When Sn at the In position (site 3 of 3) in ordered In0.75Ga0.25As (P-4m2) (1-in-12 replacement) is calculated with MACE-MPA-0 (machine-learned potential), the ΔE_sub is 0.79 eV.

We ran vdW-DF3-opt2 on Hg at the Au position (next to 4 Ag and 8 Au) in Au5Ag4 (I4/mmm) (1-in-15 replacement) (remark: doubtful: it includes the strain energy of another functional's geometry) and found that its ΔE_sub is 0.30 eV.

We ran GGA-PBEsol on P at the S position (site 1 of 3) in Pb5SnS3Se3 (Pmm2) (1-in-12 replacement) (remark: doubtful) and found that its ΔE_sub is 1.33 eV.

We ran GGA-PBEsol on Y substituting for Ca in CaZnIn5 (P4/mmm) (1 in 4) and found that its ΔE_sub is -0.31 eV.

When Cu substituting for Ni in NiSe (R-3m) (1 in 14) is calculated with LDA (remark: doubtful: it includes the strain energy of another functional's geometry), the ΔE_sub is 0.40 eV.

We ran r2SCAN+rVV10 on Mo at the vanadium position (8-fold site) in V3Ru5 (Pbam) (1-in-12 replacement) (remark: doubtful: it includes the strain energy of another functional's geometry) and found that its ΔE_sub is 1.30 eV.

We ran PET-MAD-S 1.6 (machine-learned potential) on Zr at the Nb position in ordered NbGa1.5Al1.5 (P-4m2) (1-in-8 replacement) and found that its ΔE_sub is -0.31 eV.

When Pb at the Si position (4-fold site) in La2TiRh4Si3 (C222) (1-in-9 replacement) is calculated with SOGGA (remark: doubtful: it includes the strain energy of another functional's geometry), the ΔE_sub is 1.76 eV.

When Fe at the Ir position in D019 MoIr3 (1-in-18 replacement) is calculated with PET-OMat-S (machine-learned potential), the ΔE_sub is 0.33 eV.

When Pb substituting for Ga in PuGa3 (P63/mmc) (1 in 18) is calculated with LDA (remark: not the ground state; doubtful: it includes the strain energy of another functional's geometry), the ΔE_sub is 0.86 eV.

We ran GGA-PBEsol on Co at the Ta position in A15 Ta3Au (Pm-3n) (1-in-24 replacement) and found that its ΔE_sub is 0.30 eV.

We ran PET-OMat-S (machine-learned potential) on Fe at the Rh position (13-fold site) in MoRh3Al2 (P4/mmm) (1-in-12 replacement) and found that its ΔE_sub is 0.87 eV.

We ran OFR2 on Hg substituting for In in AuAg2In (I-4m2) (1 in 8) (remark: doubtful: it includes the strain energy of another functional's geometry) and found that its ΔE_sub is 0.37 eV.

We ran r²SCAN on As at the P position (site 3 of 3) in InAl2P3 (Cc) (1-in-24 replacement) and found that its ΔE_sub is 0.19 eV.

We ran GGA-PBEsol on W substituting for Hf in CrHfCN (P4/mmm) (1 in 8) and found that its ΔE_sub is 1.40 eV.

When Te at the I position (site 1 of 2) in ordered Rb0.5K0.5PbI3 (R3) (1-in-18 replacement) is calculated with GGA-PBEsol, the ΔE_sub is 2.25 eV.

We ran MACE-MPA-0 (machine-learned potential) on In substituting for Sn in Cs2SnHgBr6 (Fm-3m) (1 in 4) and found that its ΔE_sub is -0.34 eV.

We ran r²SCAN on Ca at the Sr position in Ba3SrPt (R-3m) (1-in-7 replacement) (remark: doubtful: it includes the strain energy of another functional's geometry) and found that its ΔE_sub is 0.04 eV.

When Ti at the Mo position (site 1 of 4) in NbMo7 (P4/mmm) (1-in-28 replacement) is calculated with PET-OMat-S (machine-learned potential), the ΔE_sub is -0.60 eV.

We ran rev-vdW-DF2 on Ag at the Hf position in cotunnite HfO2 (1-in-8 replacement) (remark: doubtful: it includes the strain energy of another functional's geometry) and found that its ΔE_sub is 12.63 eV.

When Pb at the Si position in FeSi-type TcSi (1-in-16 replacement) is calculated with HSE, the ΔE_sub is 3.81 eV.

When Sc substituting for V in wolframite-type InVO4 (P2/c) (1 in 4) is calculated with GGA-PBEsol, the ΔE_sub is 1.78 eV.

When Cl substituting for Br (site 1 of 2) in CsYIn2Br6 (R3) (1 in 18) is calculated with OFR2 (remark: doubtful: it includes the strain energy of another functional's geometry), the ΔE_sub is -0.26 eV.

We ran r²SCAN on Fe at the Sn position in ordered ZnSn0.5Si0.5N2 (I-4) (1-in-5 replacement) and found that its ΔE_sub is 1.13 eV.

When Sr at the K position in Rb2KAg3Sb2 (R-3m) (1-in-4 replacement) is calculated with WC (remark: doubtful: it includes the strain energy of another functional's geometry), the ΔE_sub is 0.27 eV.

When Pb at the Ge position (site 1 of 3) in RhGe4 (P3121) (1-in-24 replacement) is calculated with MACE-MPA-0 (machine-learned potential), the ΔE_sub is 0.70 eV.

When Ba at the Ca position in triclinic CaGe2O5 (1-in-4 replacement) is calculated with vdW-DF-C09 (remark: doubtful: it includes the strain energy of another functional's geometry), the ΔE_sub is 0.95 eV.

When Bi at the Se position (next to 1 Sn and 2 Zr) in ZrSnS2Se2 (C2/m) (1-in-8 replacement) is calculated with HSE06+D3(BJ), the ΔE_sub is 1.40 eV.

When Cl at the Br position (2-fold site) in Ag2PbBr4 (C2/m) (1-in-16 replacement) is calculated with mBEEF (remark: doubtful: it includes the strain energy of another functional's geometry), the ΔE_sub is -0.24 eV.

When Sr at the Ba position in Ba2Au (I4/mmm) (1-in-18 replacement) is calculated with r²SCAN, the ΔE_sub is 0.04 eV.

When Cu substituting for Pt in RhPt2ZnO6 (Cmmm) (1 in 6) is calculated with vdW-DF-cx (remark: doubtful: it includes the strain energy of another functional's geometry), the ΔE_sub is 0.66 eV.

We ran PET-MAD-S 1.6 (machine-learned potential) on As at the Ge position in Y5Ge3C (P63/mcm) (1-in-12 replacement) and found that its ΔE_sub is -1.29 eV.